Simulation summary

Crystal, Space group, System, Theory, Computed VBM–CBM gap [eV]
tetragonal Rb2MgGeTe4, I-42m, ε_biax = -1.6% in the (100) plane, B3LYP, 1.95
ZrSn2Se6, R-3, -, sX-LDA, 0.45